| Compound | Symmetry | Case | Method | Remark | Result |
|---|---|---|---|---|---|
| O$_{8}$Ti$_{3}$W | Immm | - | OFR2 | - | spin polarisation of the electronic states near the Fermi level 37.79 %; maximum local spin moment 0.776 μ_B |
| Co$_{6}$NbTi$_{5}$ | Cmmm | under an applied pressure of 8 GPa | mBEEF | - | spin polarisation of the electronic states near the Fermi level 58.43 %; maximum local spin moment 1.383 μ_B |
| GaIr$_{2}$Mn | P4/mmm | parallel spin alignment | DFT-PBEsol | doubtful: the average over energy may be far from the value at the Fermi level itself, and can even change the other way | spin polarisation of the electronic states near the Fermi level 74.07 % |
| Cr$_{4}$InNiSe$_{8}$ | F$\bar{4}$3m | uniaxial strain ε = +0.75% along [001] | DFT-r2SCAN | - | spin polarisation of the electronic states near the Fermi level -62.76 %; maximum local spin moment 3.071 μ_B; stress along the uniaxial loading direction (positive for tension) -0.054 GPa |